Relaxed structures from a DFT study of interstitial O near the interface of SiO2 on the polar faces of 4H-SiC

They can include metastable forms and reference structures, such as a clean host or a free molecule. Learned potentials proposed many of the starting structures, and made any amorphous part.

A periodic cell (C91H8O64Si120, charge +1, net moment 1 μB), relaxed in HSE06:
283
Lattice="11.0972 0 0 -0.4268 11.089 0 -0.8096 0.6209 25.9901" pbc="T T T"
Si 1.032 3.974 0.396
C 2.071 2.449 0.492
C 4.066 4.711 0.525
C 4.985 1.649 0.653
C 6.202 6.888 0.718
C 3.218 7.704 0.662
C 8.305 9.046 0.716
C 2.327 10.629 0.749
C 10.861 0.151 0.782
C 7.932 1.003 0.81
C 7.011 3.908 0.811
C 9.299 6.03 0.791
C 0.23 8.301 0.818
C 5.319 9.841 0.794
O 1.305 5.657 0.858
C 9.898 2.994 0.984
Si 3.716 2.933 1.221
Si 1.466 0.776 1.334
Si 5.758 5.173 1.329
Si 2.925 6.008 1.297
Si 7.035 10.316 1.312
Si 6.609 2.182 1.403
Si 7.915 7.331 1.357
Si 4.927 8.131 1.359
Si 1.925 8.891 1.367
Si 10.01 9.524 1.392
Si 4.05 11.075 1.371
Si 8.692 4.339 1.454
Si -0.156 6.617 1.472
Si 9.578 1.296 1.581
C -0.028 3.605 1.732
C 3.605 2.929 3.133
C 1.463 0.733 3.225
C 0.463 3.596 3.172
C 5.723 5.144 3.218
C 2.78 5.888 3.167
C 7.893 7.334 3.24
C 4.888 8.094 3.236
C 1.913 8.847 3.243
C 7.028 10.318 3.218
C 4.033 11.063 3.246
C 6.577 2.175 3.271
C 8.695 4.391 3.306
C -0.198 6.582 3.295
C 10.007 9.543 3.268
C 9.569 1.375 3.392
Si 2.282 4.138 3.752
Si 6.166 0.446 3.886
Si 3.178 1.209 3.852
Si 0.172 1.897 3.939
Si 8.278 2.651 3.928
Si 5.293 3.418 3.861
Si 10.395 4.874 3.924
Si 7.423 5.625 3.892
Si 4.466 6.37 3.875
Si 1.509 7.115 3.881
Si 9.592 7.827 3.901
Si 6.599 8.585 3.86
Si 3.616 9.337 3.883
Si 0.622 10.073 3.875
Si 8.713 10.745 3.941
C 2.303 4.139 5.681
C 6.165 0.434 5.768
C 3.177 1.194 5.751
C 0.19 1.916 5.801
C 8.286 2.652 5.795
C 5.296 3.406 5.751
C 10.429 4.875 5.786
C 7.431 5.62 5.769
C 4.45 6.364 5.754
C 1.489 7.102 5.757
C 9.586 7.825 5.775
C 6.589 8.579 5.75
C 3.608 9.325 5.768
C 0.62 10.061 5.768
C 8.716 10.762 5.806
Si 1.478 0.693 6.413
Si 9.568 1.409 6.405
Si 6.572 2.157 6.395
Si 3.591 2.916 6.378
Si 0.623 3.647 6.388
Si 8.715 4.382 6.397
Si 5.721 5.131 6.386
Si 2.749 5.857 6.379
Si -0.219 6.601 6.39
Si 7.863 7.348 6.383
Si 4.883 8.088 6.393
Si 1.906 8.828 6.4
Si 10.013 9.55 6.414
Si 7.008 10.292 6.42
Si 4.031 11.049 6.402
C 7.862 7.353 8.249
C 1.476 0.69 8.295
C 9.572 1.408 8.267
C 6.573 2.146 8.269
C 3.602 2.908 8.276
C 0.64 3.646 8.258
C 8.727 4.376 8.263
C 5.722 5.13 8.257
C 2.752 5.853 8.273
C -0.213 6.601 8.255
C 4.884 8.084 8.276
C 1.904 8.818 8.282
C 10.013 9.552 8.29
C 7.009 10.297 8.3
C 4.029 11.042 8.291
Si 9.161 6.134 8.839
Si 7.869 0.936 8.93
Si 4.874 1.673 8.947
Si 1.905 2.42 8.932
Si 10.037 3.122 8.861
Si 6.987 3.875 8.851
Si 4.028 4.625 8.925
Si 1.049 5.362 8.92
Si 6.163 6.851 8.903
Si 3.185 7.581 8.921
Si 0.198 8.319 8.915
Si 8.296 9.065 8.917
Si 5.303 9.804 8.937
Si 2.329 10.542 8.926
Si -0.666 11.284 8.92
C 10.054 3.108 10.715
C 6.983 3.863 10.694
C 9.163 6.136 10.681
C 7.877 0.939 10.833
C 1.907 2.425 10.833
C 4.036 4.623 10.825
C 1.052 5.356 10.823
C 6.166 6.846 10.791
C 3.192 7.581 10.821
C 0.195 8.31 10.797
C 8.297 9.061 10.804
C 5.308 9.801 10.833
C 2.327 10.54 10.808
C -0.668 11.29 10.805
C 4.877 1.668 10.87
Si 8.733 4.369 11.101
Si 1.472 0.691 11.417
Si 5.771 5.107 11.396
Si -0.256 6.575 11.406
Si 7.883 7.314 11.398
Si 1.898 8.813 11.427
Si 10.015 9.557 11.405
Si 7.021 10.295 11.449
Si 9.587 1.441 11.466
Si 6.604 2.179 11.46
Si 3.6 2.916 11.509
Si 0.603 3.636 11.467
Si 2.765 5.858 11.46
Si 4.901 8.075 11.472
Si 4.02 11.015 11.489
C 8.742 4.349 12.822
C 1.479 0.69 13.271
C 5.82 5.093 13.27
C -0.281 6.542 13.301
C 7.904 7.279 13.287
C 1.883 8.807 13.298
C 10.02 9.569 13.27
C 7.024 10.29 13.332
C 9.585 1.464 13.438
C 6.622 2.188 13.387
C 0.566 3.637 13.415
C 2.788 5.871 13.36
C 4.923 8.067 13.408
C 4.021 10.993 13.407
C 3.585 2.933 13.465
Si 7.641 5.447 13.797
Si 9.6 7.824 13.85
Si 8.358 2.893 13.881
Si 10.196 4.803 13.851
Si 4.56 6.31 13.925
Si 1.425 7.083 13.9
Si 0.622 10.056 13.89
Si 8.732 10.784 13.938
Si 6.173 0.438 13.969
Si 3.163 1.158 13.971
Si 0.228 1.883 14.002
Si 5.352 3.426 13.965
Si 2.251 4.208 14.043
Si 6.669 8.537 13.967
Si 3.561 9.226 14.04
C 8.721 4.419 15.137
H 1.265 7.153 15.348
O 9.546 7.95 15.478
O 0.676 10.219 15.533
O 6.074 0.433 15.583
O 2.955 1.034 15.6
O 5.521 3.641 15.592
O 4.806 6.175 15.551
O 7 8.567 15.595
O 8.74 10.517 15.567
O 0.435 1.663 15.66
O 2.006 4.494 15.657
O 3.342 8.949 15.658
Si 8.495 9.006 16.132
Si 1.533 0.545 16.229
H 8.704 4.459 16.222
Si 5.2 4.928 16.519
Si 6.24 0.733 17.145
H 10.42 1.762 17.078
Si 2.417 5.148 17.088
O 2.456 6.761 17.084
Si 3.096 8.252 17.116
O 7.469 1.76 17.321
O 3.896 4.587 17.406
O 4.909 1.444 17.745
O 6.288 5.289 17.651
O 8.765 8.938 17.699
O 4.548 8.19 17.81
O 1.219 11.483 17.831
O 10.04 1.534 17.936
O 6.091 10.395 17.869
O 2.102 9.099 18.071
O 1.526 4.596 18.318
Si 8.63 2.139 18.373
O 8.729 3.76 18.5
O 8.97 6.461 18.702
Si 5.599 9.064 18.652
Si 8.409 7.967 18.934
Si 1.499 10.315 18.947
Si 4.586 2.213 19.134
O 6.8 8.063 19.057
Si 5.9 5.038 19.244
O 3.026 2.602 19.256
O 5.512 3.482 19.398
Si 8.714 5.053 19.473
Si 1.92 3.703 19.62
H 4.852 5.929 19.731
O 0.117 9.981 19.706
O 8.213 1.437 19.773
O 4.898 9.562 20.009
O 0.569 2.98 20.142
O 7.245 5.22 20.13
O 2.542 10.671 20.158
O 4.994 1.172 20.291
O 9.085 8.549 20.269
O 9.805 4.81 20.637
Si 4.085 10.775 20.669
Si -0.978 9.641 20.838
O 2.471 4.651 20.852
Si -0.471 3.552 21.246
Si 8.72 1.13 21.264
O 9.274 10.931 21.321
O 9.607 2.41 21.729
O 1.063 6.668 21.782
O -0.254 8.957 22.131
O 7.401 0.91 22.2
Si 1.682 5.213 22.15
O 4.529 10.705 22.233
O 0.462 4.163 22.44
Si 0.174 7.56 22.789
Si 5.662 11.543 23.045
O 9.937 6.683 23.177
O 2.546 5.474 23.508
O 5.323 1.64 23.81
O 1.104 7.795 24.125
O 8.42 4.416 24.168
O 2.754 1.515 24.328
O 4.13 3.721 24.296
Si 9.42 5.708 24.339
O 5.104 6.019 24.321
O 3.921 8.179 24.309
O 6.707 8.261 24.322
O 2.269 10.051 24.308
O 6.169 10.663 24.3
O 0.002 11.384 24.345
O 9.704 2.107 24.378
O 8.727 10.425 24.368
Si 3.706 5.21 24.603
Si 4.163 2.204 24.75
Si 5.333 7.541 24.838
Si 2.408 8.524 24.781
Si 7.332 9.708 24.849
Si 10.05 0.61 24.906
O -0.361 4.948 24.944
Si 1.513 11.331 24.887
Si 8.701 3.125 25.146
O 7.411 2.113 25.447
H 1.499 2.814 25.442
O 8.695 6.742 25.364
H 6.243 4.52 25.708
H -0.616 8.874 25.715
H 4.491 10.458 25.691

A periodic cell (C91H8O64Si120), relaxed in HSE06:
283
Lattice="11.0972 0 0 -0.4268 11.089 0 -0.8096 0.6209 25.9901" pbc="T T T"
C 4.112 4.622 0.329
C 0.927 5.28 0.421
C 3.181 7.662 0.512
C 4.939 1.661 0.641
Si 2.724 5.839 0.648
C 7.958 1.059 0.743
C 6.16 6.879 0.659
C 8.281 9.044 0.7
C 2.325 10.567 0.744
C 10.856 0.134 0.768
C 1.895 2.396 0.754
C 10.012 3.072 0.775
C 7.032 3.908 0.783
C 9.186 6.078 0.788
C 0.189 8.305 0.786
C 5.305 9.829 0.779
Si 3.625 2.938 1.21
Si 0.632 3.626 1.344
Si 5.725 5.152 1.253
Si 7.859 7.332 1.336
Si 4.873 8.086 1.301
Si 1.902 8.812 1.318
Si 7.036 10.339 1.272
Si 1.468 0.677 1.378
Si 6.596 2.194 1.362
Si 8.742 4.334 1.39
Si -0.185 6.57 1.359
Si 9.991 9.514 1.374
Si 4.037 11.062 1.355
Si 9.637 1.388 1.493
O 2.43 5.564 2.202
C 6.591 2.17 3.245
C 3.616 2.937 3.166
C 5.715 5.131 3.176
C 7.877 7.329 3.221
C 4.876 8.078 3.201
C 1.913 8.803 3.224
C 7.037 10.327 3.189
C 4.037 11.051 3.237
C 1.475 0.684 3.258
C 9.604 1.404 3.329
C 0.635 3.639 3.256
C 8.742 4.372 3.262
C -0.192 6.573 3.251
C 10.007 9.532 3.254
C 2.749 5.856 3.528
Si 5.304 3.408 3.848
Si 7.437 5.604 3.841
Si 6.594 8.585 3.824
Si 6.172 0.443 3.86
Si 3.192 1.2 3.852
Si 0.212 1.918 3.91
Si 8.3 2.648 3.889
Si 10.458 4.859 3.89
Si 4.495 6.369 3.903
Si 9.593 7.804 3.863
Si 3.609 9.316 3.862
Si 0.627 10.04 3.872
Si 8.731 10.763 3.893
Si 2.333 4.092 3.968
Si 1.463 7.123 3.971
C 7.438 5.602 5.739
C 6.586 8.574 5.729
C 6.17 0.426 5.753
C 3.188 1.18 5.761
C 0.198 1.907 5.792
C 8.297 2.641 5.77
C 5.307 3.393 5.754
C 2.334 4.093 5.838
C 10.449 4.86 5.777
C 4.465 6.357 5.784
C 1.469 7.104 5.832
C 9.584 7.81 5.756
C 3.606 9.308 5.764
C 0.624 10.04 5.771
C 8.724 10.762 5.774
Si 1.482 0.68 6.401
Si 9.577 1.402 6.383
Si 6.585 2.147 6.378
Si 3.619 2.883 6.428
Si 0.625 3.625 6.419
Si 8.728 4.37 6.371
Si 5.735 5.116 6.383
Si 2.756 5.848 6.42
Si -0.233 6.588 6.401
Si 7.862 7.335 6.353
Si 4.888 8.082 6.392
Si 1.905 8.822 6.421
Si 10.011 9.537 6.391
Si 7.015 10.285 6.392
Si 4.038 11.032 6.392
C 7.859 7.339 8.233
C 1.479 0.679 8.293
C 9.575 1.397 8.256
C 6.581 2.131 8.262
C 3.62 2.884 8.315
C 0.632 3.632 8.286
C 8.727 4.363 8.252
C 5.728 5.116 8.26
C 2.757 5.849 8.308
C -0.223 6.587 8.269
C 4.887 8.077 8.28
C 1.908 8.814 8.302
C 10.011 9.541 8.278
C 7.013 10.286 8.285
C 4.035 11.028 8.291
Si 6.992 3.861 8.844
Si 9.154 6.12 8.834
Si 7.874 0.923 8.916
Si 1.907 2.406 8.938
Si 10.031 3.109 8.862
Si 4.035 4.613 8.935
Si 1.046 5.352 8.928
Si 6.164 6.839 8.895
Si 3.188 7.577 8.932
Si 0.195 8.309 8.91
Si 8.295 9.052 8.901
Si 5.309 9.793 8.929
Si 2.333 10.537 8.927
Si -0.665 11.273 8.907
Si 4.888 1.654 8.955
C 10.046 3.096 10.718
C 6.981 3.849 10.693
C 9.156 6.124 10.68
C 7.877 0.926 10.827
C 1.905 2.414 10.839
C 4.037 4.614 10.835
C 1.048 5.347 10.831
C 6.164 6.835 10.79
C 3.192 7.575 10.831
C 0.191 8.301 10.796
C 8.293 9.049 10.796
C 5.308 9.79 10.831
C 2.327 10.533 10.811
C -0.67 11.279 10.799
C 4.882 1.653 10.878
Si 8.728 4.358 11.101
Si 1.469 0.68 11.413
Si 5.771 5.097 11.395
Si -0.262 6.566 11.402
Si 7.879 7.304 11.392
Si 1.894 8.806 11.423
Si 10.01 9.548 11.397
Si 7.019 10.284 11.441
Si 9.584 1.428 11.459
Si 6.606 2.166 11.458
Si 3.6 2.904 11.507
Si 0.598 3.624 11.463
Si 2.762 5.849 11.461
Si 4.9 8.066 11.47
Si 4.021 11.002 11.487
C 8.736 4.341 12.822
C 1.472 0.68 13.268
C 5.817 5.083 13.273
C -0.288 6.534 13.3
C 7.899 7.271 13.285
C 1.874 8.799 13.295
C 10.013 9.561 13.265
C 7.019 10.282 13.329
C 9.58 1.454 13.434
C 6.62 2.179 13.388
C 0.56 3.627 13.412
C 2.782 5.862 13.361
C 4.918 8.057 13.408
C 4.016 10.981 13.405
C 3.581 2.923 13.463
Si 10.191 4.795 13.849
Si 7.637 5.439 13.797
Si 9.594 7.816 13.846
Si 8.354 2.884 13.88
Si 4.553 6.3 13.924
Si 1.418 7.074 13.896
Si 0.614 10.048 13.885
Si 8.726 10.776 13.932
Si 6.167 0.429 13.965
Si 3.159 1.149 13.963
Si 0.222 1.875 13.996
Si 5.346 3.416 13.963
Si 2.244 4.197 14.037
Si 6.662 8.528 13.961
Si 3.552 9.216 14.034
C 8.719 4.41 15.138
H 1.256 7.146 15.343
O 9.539 7.945 15.475
O 0.666 10.214 15.528
O 6.053 0.432 15.579
O 2.95 1.028 15.592
O 5.505 3.628 15.593
O 1.989 4.482 15.65
O 4.789 6.16 15.552
O 6.991 8.56 15.59
O 3.319 8.936 15.648
O 8.732 10.511 15.561
O 0.426 1.657 15.655
Si 8.486 9.001 16.125
Si 1.527 0.542 16.217
H 8.702 4.45 16.222
Si 5.176 4.912 16.52
Si 6.217 0.735 17.141
H 10.396 1.754 17.08
Si 2.39 5.131 17.084
O 2.43 6.745 17.085
Si 3.072 8.237 17.105
O 7.446 1.764 17.307
O 3.868 4.572 17.404
O 4.887 1.441 17.749
O 6.26 5.268 17.657
O 8.748 8.935 17.692
O 4.534 8.17 17.776
O 1.224 11.487 17.816
O 10.011 1.534 17.936
O 6.072 10.391 17.852
O 2.083 9.09 18.059
O 1.484 4.571 18.299
Si 8.6 2.144 18.369
O 8.705 3.765 18.495
Si 5.573 9.054 18.622
O 8.937 6.462 18.698
Si 8.383 7.969 18.928
Si 1.472 10.31 18.929
O 6.773 8.059 19.037
Si 4.542 2.202 19.14
O 2.981 2.592 19.251
Si 5.868 5.023 19.25
O 5.469 3.471 19.413
Si 8.686 5.055 19.474
Si 1.869 3.691 19.617
O 0.057 10.007 19.632
H 4.823 5.922 19.73
O 8.16 1.446 19.761
O 4.842 9.544 19.959
O 7.215 5.209 20.128
O 0.52 2.978 20.156
O 2.496 10.643 20.16
O 4.936 1.152 20.293
O 9.05 8.566 20.257
O 9.782 4.826 20.631
Si 4.048 10.745 20.659
O 2.415 4.649 20.83
Si 10.086 9.674 20.796
Si 8.664 1.143 21.259
Si -0.516 3.566 21.264
O 9.233 10.955 21.286
O 9.54 2.432 21.713
O 1.012 6.659 21.762
O -0.225 9.014 22.049
Si 1.645 5.215 22.143
O 7.342 0.917 22.184
O 4.537 10.63 22.199
O 0.416 4.176 22.459
Si 0.156 7.619 22.741
Si 5.626 11.494 23.046
O 9.87 6.838 23.145
O 2.58 5.45 23.443
O 5.195 1.494 23.831
O 1.146 7.905 24.013
O 4.263 3.679 24.127
O 8.639 4.46 24.057
O 5.128 6.04 24.209
O 3.948 8.229 24.206
O 2.346 10.177 24.238
O 9.71 2.066 24.325
O 6.695 8.277 24.26
O 8.729 10.401 24.35
O 6.186 10.661 24.296
O -0.006 11.327 24.328
O 2.623 1.648 24.385
Si 9.426 5.874 24.364
Si 3.786 5.143 24.489
Si 4.106 2.218 24.738
Si 2.45 8.633 24.673
Si 5.327 7.549 24.771
Si 7.336 9.69 24.837
Si 1.496 11.373 24.888
Si 9.625 11.673 24.895
Si 8.736 3.15 25.046
O -0.273 5.515 25.099
O 8.499 6.778 25.338
O 7.401 2.164 25.355
H 1.001 3.022 25.651
H 6.26 4.501 25.679
H -0.64 8.907 25.681
H 4.473 10.471 25.676

A periodic cell (C91H8O64Si120), relaxed in HSE06:
283
Lattice="11.0972 0 0 -0.4268 11.089 0 -0.8096 0.6209 25.9901" pbc="T T T"
Si 0.967 3.957 0.445
C 2.035 2.446 0.53
C 4.081 4.702 0.53
C 4.979 1.65 0.66
C 6.183 6.894 0.724
C 3.228 7.708 0.665
C 8.299 9.052 0.721
C 10.867 0.122 0.787
C 7.945 1.018 0.813
C 7.025 3.92 0.836
O 1.366 5.66 0.794
C 9.23 6.058 0.78
C 5.326 9.85 0.801
C 2.321 10.611 0.756
C 9.913 3.009 0.95
C 0.217 8.218 0.85
Si 3.7 2.934 1.226
Si 1.463 0.762 1.342
Si 5.767 5.167 1.333
Si 2.937 6.002 1.283
Si 7.899 7.333 1.346
Si 7.045 10.331 1.314
Si 6.617 2.197 1.403
Si 4.924 8.138 1.362
Si 1.903 8.86 1.367
Si 10.021 9.483 1.393
Si 4.046 11.071 1.373
Si 8.748 4.341 1.465
Si -0.176 6.457 1.493
Si 9.607 1.32 1.566
C -0.133 3.9 1.778
C 3.609 2.929 3.141
C 1.467 0.72 3.232
C 0.492 3.616 3.202
C 5.721 5.145 3.226
C 2.782 5.887 3.164
C 7.891 7.332 3.239
C 4.889 8.097 3.241
C 1.913 8.839 3.249
C 7.033 10.321 3.222
C 4.034 11.061 3.25
C 6.579 2.173 3.276
C 8.69 4.386 3.326
C -0.203 6.574 3.322
C 10.008 9.536 3.272
C 9.581 1.383 3.385
Si 3.178 1.209 3.849
Si 2.278 4.137 3.754
Si 6.168 0.447 3.882
Si 0.189 1.918 3.918
Si 8.283 2.655 3.922
Si 5.296 3.418 3.859
Si 10.408 4.857 3.914
Si 7.426 5.62 3.89
Si 4.464 6.37 3.871
Si 1.501 7.106 3.876
Si 9.596 7.817 3.896
Si 6.604 8.586 3.856
Si 3.613 9.335 3.881
Si 0.622 10.066 3.873
Si 8.723 10.752 3.93
C 2.308 4.143 5.691
C 6.165 0.435 5.77
C 3.178 1.196 5.753
C 0.194 1.921 5.795
C 8.287 2.652 5.797
C 5.297 3.407 5.755
C 10.421 4.88 5.799
C 7.428 5.623 5.775
C 4.449 6.367 5.756
C 1.489 7.101 5.761
C 9.583 7.827 5.779
C 6.59 8.582 5.752
C 3.607 9.327 5.771
C 0.621 10.061 5.771
C 8.719 10.766 5.803
Si 1.476 0.697 6.405
Si 9.573 1.414 6.395
Si 6.574 2.159 6.39
Si 3.591 2.919 6.375
Si 0.619 3.654 6.381
Si 8.717 4.385 6.394
Si 5.721 5.133 6.382
Si 2.748 5.858 6.377
Si -0.224 6.598 6.385
Si 7.864 7.349 6.38
Si 4.883 8.09 6.388
Si 1.904 8.826 6.395
Si 10.012 9.551 6.407
Si 7.011 10.295 6.412
Si 4.031 11.05 6.397
C 1.476 0.692 8.295
C 9.574 1.41 8.266
C 6.573 2.147 8.27
C 3.602 2.909 8.279
C 0.64 3.648 8.261
C 8.724 4.377 8.269
C 5.721 5.131 8.259
C 2.752 5.856 8.277
C -0.214 6.605 8.259
C 7.861 7.354 8.252
C 4.884 8.086 8.277
C 1.904 8.819 8.284
C 10.013 9.555 8.29
C 7.01 10.299 8.3
C 4.029 11.043 8.292
Si 6.987 3.877 8.849
Si 9.161 6.135 8.836
Si 7.871 0.939 8.924
Si 4.874 1.675 8.942
Si 1.904 2.422 8.928
Si 10.037 3.125 8.856
Si 4.027 4.626 8.922
Si 1.048 5.364 8.916
Si 6.162 6.852 8.899
Si 3.184 7.583 8.917
Si 0.197 8.321 8.911
Si 8.296 9.067 8.913
Si 5.304 9.806 8.931
Si 2.328 10.544 8.921
Si -0.666 11.286 8.914
C 10.053 3.109 10.716
C 6.981 3.864 10.696
C 9.162 6.138 10.682
C 7.877 0.94 10.832
C 1.907 2.426 10.834
C 4.036 4.625 10.827
C 1.052 5.358 10.824
C 6.165 6.848 10.792
C 3.192 7.583 10.823
C 0.195 8.312 10.799
C 8.296 9.063 10.804
C 5.308 9.803 10.833
C 2.326 10.541 10.809
C -0.668 11.291 10.805
C 4.877 1.669 10.871
Si 8.732 4.37 11.097
Si 1.472 0.692 11.414
Si 5.77 5.109 11.393
Si -0.257 6.577 11.402
Si 7.882 7.315 11.393
Si 1.898 8.815 11.424
Si 10.014 9.559 11.402
Si 7.021 10.296 11.445
Si 9.587 1.442 11.461
Si 6.604 2.18 11.457
Si 3.599 2.917 11.505
Si 0.603 3.637 11.463
Si 2.764 5.859 11.457
Si 4.9 8.077 11.468
Si 4.02 11.016 11.485
C 8.742 4.35 12.82
C 1.478 0.691 13.271
C 5.819 5.094 13.271
C -0.282 6.543 13.301
C 7.903 7.281 13.286
C 1.882 8.809 13.298
C 10.019 9.571 13.269
C 7.024 10.292 13.332
C 9.585 1.465 13.438
C 6.622 2.189 13.387
C 0.566 3.638 13.416
C 2.787 5.873 13.361
C 4.922 8.069 13.408
C 4.021 10.994 13.408
C 3.584 2.934 13.467
Si 10.195 4.805 13.848
Si 7.641 5.448 13.794
Si 9.599 7.825 13.847
Si 8.358 2.894 13.879
Si 4.559 6.311 13.923
Si 1.424 7.084 13.898
Si 0.621 10.057 13.888
Si 8.732 10.786 13.936
Si 6.173 0.44 13.967
Si 3.162 1.159 13.97
Si 0.228 1.884 14
Si 5.351 3.427 13.963
Si 2.251 4.209 14.042
Si 6.668 8.538 13.964
Si 3.56 9.228 14.038
C 8.721 4.42 15.136
H 1.265 7.154 15.346
O 9.545 7.95 15.476
O 0.674 10.219 15.533
O 6.076 0.435 15.583
O 2.954 1.034 15.601
O 5.52 3.642 15.592
O 4.805 6.177 15.551
O 6.998 8.568 15.594
O 8.739 10.517 15.566
O 0.434 1.663 15.661
O 2.006 4.495 15.658
O 3.34 8.951 15.658
Si 8.494 9.006 16.129
Si 1.532 0.545 16.228
H 8.703 4.46 16.221
Si 5.2 4.93 16.517
Si 6.239 0.735 17.145
H 10.416 1.763 17.076
Si 2.418 5.149 17.088
O 2.456 6.762 17.084
Si 3.094 8.254 17.115
O 7.468 1.76 17.325
O 3.897 4.59 17.406
O 6.289 5.291 17.649
O 4.906 1.446 17.741
O 8.764 8.936 17.696
O 4.547 8.19 17.807
O 1.218 11.481 17.831
O 10.038 1.535 17.934
O 6.089 10.396 17.867
O 2.101 9.099 18.072
O 1.527 4.599 18.319
Si 8.629 2.138 18.38
O 8.727 3.76 18.503
O 8.967 6.46 18.702
Si 5.597 9.065 18.651
Si 8.409 7.967 18.934
Si 1.497 10.315 18.95
Si 4.583 2.213 19.131
O 6.798 8.063 19.053
Si 5.901 5.036 19.242
O 3.025 2.606 19.253
O 5.514 3.481 19.393
Si 8.716 5.052 19.478
Si 1.92 3.708 19.626
H 4.853 5.927 19.728
O 0.114 9.98 19.707
O 8.214 1.432 19.776
O 4.892 9.561 20.005
O 0.569 2.983 20.139
O 7.245 5.219 20.129
O 2.542 10.672 20.157
O 4.992 1.17 20.284
O 9.082 8.552 20.265
O 9.808 4.81 20.637
Si 4.086 10.776 20.674
Si -0.978 9.638 20.846
O 2.474 4.652 20.855
Si 8.717 1.129 21.273
Si -0.468 3.553 21.253
O 9.272 10.93 21.32
O 9.608 2.411 21.722
O 1.066 6.663 21.784
O -0.253 8.946 22.127
O 7.393 0.914 22.197
Si 1.689 5.213 22.163
O 4.535 10.704 22.23
O 0.471 4.158 22.439
Si 0.179 7.554 22.801
Si 5.661 11.543 23.058
O 9.948 6.674 23.185
O 2.557 5.473 23.51
O 5.306 1.631 23.812
O 8.431 4.407 24.146
O 1.119 7.802 24.118
O 2.742 1.52 24.34
O 4.132 3.717 24.288
O 5.103 6.021 24.323
O 3.924 8.184 24.302
O 6.701 8.261 24.327
O 2.276 10.058 24.308
O 6.175 10.661 24.299
O 0.002 11.373 24.34
O 9.692 2.087 24.373
Si 9.425 5.7 24.355
O 8.727 10.413 24.366
Si 3.712 5.204 24.62
Si 4.154 2.206 24.763
Si 5.328 7.541 24.849
Si 2.415 8.532 24.79
Si 10.051 0.598 24.916
Si 7.334 9.703 24.86
Si 1.508 11.328 24.899
O -0.358 4.934 24.952
Si 8.707 3.129 25.148
O 7.406 2.119 25.441
O 8.681 6.742 25.352
H 1.447 2.82 25.475
H 6.266 4.534 25.733
H -0.625 8.797 25.745
H 4.494 10.464 25.698
